First-principles data

HSE06 on r²SCAN geometries predicts that an O atom (bonded to 2 Ga and 1 Zn; 1.91 Å from the defect) at interstitial H (charge +1; as a hydroxyl; nearest metals Zn at 2.4 Å, Ga at 2.4 Å, Ga at 2.6 Å, Zn at 2.6 Å and Ga at 2.8 Å) in gallium zinc oxide (amorphous, 2 Ga per 1 Zn) (remark: such values missed their lab check; a learned potential made the glass; includes a lasting rearrangement of the glass) has a ¹⁷O quadrupole coupling constant (C_Q) of 5.39 MHz.
r²SCAN with semicore states gives an O atom (bonded to 2 In and 2 Ga at 1.88 to 2.31 Å) in amorphous In-Ga oxide (In:Ga = 2:1) (defect-free, quenched sample 8) (remark: such values missed their lab check; a learned potential made the glass) a ¹⁷O quadrupole coupling constant (C_Q) of 2.90 MHz.
HSE06 on r²SCAN geometries predicts that an O atom (bonded to 3 Zn; to 1 In and 3 Zn without the defect; 2.00 Å from the defect) at interstitial H (charge -1; as a hydroxyl; nearest metals Zn at 2.4 Å, Zn at 2.5 Å, In at 2.7 Å, In at 3.0 Å and Zn at 3.1 Å) in amorphous oxide with a metal composition of In:Ga:Zn = 5:1:3 (remark: such values missed their lab check; a learned potential made the glass; it may ionize in a larger cell; metals trap two of the electrons, and in HSE06 such forms are almost never as stable as charge +1) has a ¹⁷O quadrupole coupling constant (C_Q) of 4.07 MHz.
HSE06 on r²SCAN geometries predicts that an O atom (bonded to 1 In and 3 Zn; 2.79 Å from the defect) at interstitial H (charge -1; as H on metal; nearest metals Zn at 1.7 Å, Zn at 1.7 Å, Zn at 2.6 Å, Zn at 2.7 Å and Zn at 3.0 Å) in amorphous oxide with a metal composition of In:Ga:Zn = 2:1:3 (remark: such values missed their lab check; a learned potential made the glass; usually not the lowest form at this charge; includes a lasting rearrangement of the glass) has a ¹⁷O quadrupole coupling constant (C_Q) of -1.84 MHz.
HSE06 on r²SCAN geometries gives an O atom (bonded to 4 Zn; 3.09 Å from the defect) at an O vacancy holding one H (charge +1; as H on metal; the missing O was bonded to 1 Ga and 3 Zn; nearest metals Ga at 1.7 Å, Zn at 2.0 Å, Zn at 2.3 Å, Zn at 2.4 Å and Zn at 3.4 Å) in gallium zinc oxide (amorphous, 1 Ga per 5 Zn) (remark: such values missed their lab check; a learned potential made the glass; the sign means little, as η is near 1) a ¹⁷O quadrupole coupling constant (C_Q) of -1.33 MHz.
LAK on r²SCAN geometries predicts that an O atom (bonded to 1 In, 1 Ga and 1 Zn; 3.64 Å from the defect) at an O vacancy (charge +2; the missing O was bonded to 2 In and 2 Zn; nearest metals Zn at 2.1 Å, In at 2.2 Å, In at 2.3 Å, Zn at 2.5 Å and Ga at 2.7 Å) in melt-quenched amorphous InGaZnO4 (quench rate 3 K/ps) (remark: such values missed their lab check; a learned potential made the glass; includes a lasting rearrangement of the glass) has a ¹⁷O quadrupole coupling constant (C_Q) of 3.42 MHz.
DFT (r2SCAN) predicts that an O atom (of a hydroxyl; neighbours Ga at 1.86 Å (which has 5 O), Ga at 1.94 Å (5 O); H at 0.997 Å; 1.0 Å from the defect) at interstitial H (charge +1; as a hydroxyl; nearest metals Ga at 2.3 Å, Ga at 2.3 Å, Ga at 2.5 Å, Ga at 3.3 Å and Ga at 3.3 Å) in gallium zinc oxide (amorphous, 5 Ga per 1 Zn) (remark: such values missed their lab check; a learned potential made the glass) has a ¹⁷O quadrupole coupling constant (C_Q) of 6.70 MHz and a quadrupolar asymmetry of 0.50.
HSE06 on r²SCAN geometries predicts that an O atom (bonded to 2 In and 1 Zn; 3.30 Å from the defect) at an O vacancy holding two H (charge 0; as two H on metals; the missing O was bonded to 1 In, 1 Ga and 1 Zn; nearest metals Ga at 1.7 Å, Zn at 2.1 Å, In at 2.2 Å, Zn at 3.4 Å and Ga at 3.5 Å) in amorphous oxide with a metal composition of In:Ga:Zn = 2:1:2 (remark: such values missed their lab check; a learned potential made the glass) has a ¹⁷O quadrupole coupling constant (C_Q) of 3.07 MHz.
HSE06 on r²SCAN geometries predicts that an O atom (bonded to 2 In and 1 Zn; 3.32 Å from the defect) at an O vacancy holding one H (charge +1; as H on metal; the missing O was bonded to 2 In and 1 Ga; nearest metals Ga at 1.9 Å, In at 2.3 Å, In at 2.3 Å, Zn at 3.0 Å and In at 3.7 Å) in amorphous oxide with a metal composition of In:Ga:Zn = 1:2:1 (remark: such values missed their lab check; a learned potential made the glass) has a ¹⁷O quadrupole coupling constant (C_Q) of -5.08 MHz.
r²SCAN with semicore states gives an O atom (bonded to 3 In and 1 Ga at 1.94 to 2.30 Å) in amorphous oxide with a metal composition of In:Ga:Zn = 4:1:1 (defect-free, quenched sample 6) (remark: such values missed their lab check; a learned potential made the glass) a ¹⁷O quadrupole coupling constant (C_Q) of -2.39 MHz.
r²SCAN with semicore states predicts that an O atom (bonded to 1 In and 3 Zn at 1.98 to 2.18 Å) in amorphous oxide with a metal composition of In:Ga:Zn = 1:3:6 (defect-free, quenched sample 8) (remark: such values missed their lab check; a learned potential made the glass) has a ¹⁷O quadrupole coupling constant (C_Q) of 4.88 MHz.
HSE06 on r²SCAN geometries gives an O atom (bonded to 4 In; to 3 In without the defect; 2.83 Å from the defect) at an O vacancy with one H 2.8 Å away (charge -1; as H on metal; the missing O was bonded to 3 In; the metals nearest to the vacant site are In at 1.5 Å, In at 1.9 Å, In at 2.3 Å, In at 2.8 Å and In at 3.4 Å) in indium zinc oxide (amorphous, 5 In per 1 Zn) (remark: such values missed their lab check; a learned potential made the glass; metals trap two of the electrons, and in HSE06 such forms are almost never as stable as charge +1) a ¹⁷O quadrupole coupling constant (C_Q) of -2.33 MHz.